| crystal | symmetry | system | theory | remark | result |
|---|---|---|---|---|---|
| L11 NiCu (11-20) | - | 7.4 Å film | DFT (PBEsol) | - | ⟨dNN⟩ 2.394 Å; separation of the film's two opposite outermost atomic planes 6.138 Å; minimum interatomic distance 2.337 Å |
| Al1 As5 Ga2 In2 (11-20) | R3m, No. 160 | 4.1 Å film | DFT (PBEsol) | - | ⟨dNN⟩ 2.443 Å; separation of the film's two opposite outermost atomic planes 2.821 Å; minimum interatomic distance 2.395 Å |
| Bi1 Sb1 Sn1 Te4 | R3m, No. 160 | 2D slab, 1 layer | rev-vdW-DF2 | - | ⟨dNN⟩ 3.086 Å; vertical height h between the lowest and highest atoms 11.23 Å; unit-cell parameter a 4.370 Å |
| tantalum (001) | Im-3m, No. 229 | 21.3 Å film | DFT (PBEsol) | - | ⟨dNN⟩ 2.806 Å; separation of the film's two opposite outermost atomic planes 19.36 Å; minimum interatomic distance 2.733 Å |
| manganese antimonide | - | thin film exposing the (11-20) face, about 8 Å thick, with Ni for the outermost Mn | DFT (PBEsol) | - | ⟨dNN⟩ 2.533 Å; vertical height h between the lowest and highest atoms 5.953 Å; nearest-neighbor distance between a substituted site and the rest of the film 2.476 Å |
| bcc indium (001) | - | 5.7 Å film | DFT (PBE) | - | ⟨dNN⟩ 3.284 Å; separation of the film's two opposite outermost atomic planes 3.744 Å; minimum interatomic distance 3.284 Å |
| zincblende gallium nitride (110) | F-43m, No. 216 | 4.8 Å film | DFT (PBEsol) | - | ⟨dNN⟩ 1.874 Å; separation of the film's two opposite outermost atomic planes 3.280 Å; minimum interatomic distance 1.845 Å |
| Au2 Sc1 (100) | I4/mmm, No. 139 | 5.3 Å film | DFT (PBEsol) | - | ⟨dNN⟩ 2.792 Å; separation of the film's two opposite outermost atomic planes 3.386 Å; minimum interatomic distance 2.788 Å |
| Co3 Ge2 (11-20) | P-6m2, No. 187 | 3.9 Å film | DFT (PBE) | - | ⟨dNN⟩ 2.415 Å; separation of the film's two opposite outermost atomic planes 2.415 Å; minimum interatomic distance 2.403 Å |
| Si2CGe | Pmn21 | (100) surface, 5.2 Å film | DFT (PBE) | - | ⟨dNN⟩ 2.011 Å; separation of the film's two opposite outermost atomic planes 4.743 Å; minimum interatomic distance 1.828 Å |
| ScPdZnAl | F-43m | (110) surface, 4.5 Å film | DFT (PBE) | - | ⟨dNN⟩ 2.632 Å; separation of the film's two opposite outermost atomic planes 2.730 Å; minimum interatomic distance 2.583 Å |
| LiAg2Ga | Fm-3m | (110) surface, 4.5 Å film | DFT (PBE) | - | ⟨dNN⟩ 2.740 Å; separation of the film's two opposite outermost atomic planes 2.917 Å; minimum interatomic distance 2.704 Å |
| Fe1 Ga1 Mo1 (100) | I4mm, No. 107 | 7.1 Å film | DFT (PBEsol) | doubtful | ⟨dNN⟩ 2.423 Å; separation of the film's two opposite outermost atomic planes 5.864 Å; minimum interatomic distance 2.323 Å |
| alpha-Ti | P63/mmc | (10-10) surface, 15.1 Å film | DFT (PBEsol) | - | ⟨dNN⟩ 2.815 Å; separation of the film's two opposite outermost atomic planes 13.26 Å; minimum interatomic distance 2.794 Å |
| Ir1 O4 Ti1 (010) | Cmmm, No. 65 | 9.8 Å film | DFT (PBE) | - | ⟨dNN⟩ 1.946 Å; separation of the film's two opposite outermost atomic planes 9.071 Å; minimum interatomic distance 1.829 Å |
| Cd1 Te2 Zn1 (11-20) | R3m, No. 160 | 9.0 Å film | DFT (PBE) | - | ⟨dNN⟩ 2.688 Å; separation of the film's two opposite outermost atomic planes 7.559 Å; minimum interatomic distance 2.624 Å |
| IrPd2NiGe2 | P-4m2 | (001) surface, 12.7 Å film | DFT (PBEsol) | - | ⟨dNN⟩ 2.468 Å; separation of the film's two opposite outermost atomic planes 10.57 Å; minimum interatomic distance 2.416 Å |
| MoN | I4/mmm | (110) surface, 8.0 Å film | DFT (PBEsol) | - | ⟨dNN⟩ 2.000 Å; separation of the film's two opposite outermost atomic planes 6.191 Å; minimum interatomic distance 1.959 Å |
| Al2 In1 P3 | P3m1, No. 156 | 2D slab, 1 layer | rVV10 | - | ⟨dNN⟩ 2.585 Å; vertical height h between the lowest and highest atoms 11.07 Å; unit-cell parameter a 3.247 Å |
| InN | F-43m | (110) surface, 5.3 Å film | DFT (PBE) | - | ⟨dNN⟩ 2.115 Å; separation of the film's two opposite outermost atomic planes 3.689 Å; minimum interatomic distance 2.086 Å |
| tetragonal iron telluride | P4/nmm, No. 129 | 2D slab, 1 layer | rev-vdW-DF2 | - | ⟨dNN⟩ 2.550 Å; vertical height h between the lowest and highest atoms 3.689 Å; unit-cell parameter a 3.579 Å |
| Na1 Pd2 Sc1 (110) | P4/mmm, No. 123 | 9.1 Å film | DFT (PBE) | - | ⟨dNN⟩ 2.792 Å; separation of the film's two opposite outermost atomic planes 7.398 Å; minimum interatomic distance 2.643 Å |
| Bi1 Sb3 Te6 | Pm, No. 6 | 2D slab, 1 layer | PBE+D3(BJ) | - | ⟨dNN⟩ 3.020 Å; vertical height h between the lowest and highest atoms 7.475 Å; unit-cell parameter a 4.262 Å; lattice parameter b 7.401 Å |
| Nb1 W1 | - | thin film exposing the (100) face, about 10 Å thick, with Ta for the outermost Nb | DFT-LDA | - | ⟨dNN⟩ 2.668 Å; vertical height h between the lowest and highest atoms 7.827 Å; nearest-neighbor distance between a substituted site and the rest of the film 2.711 Å |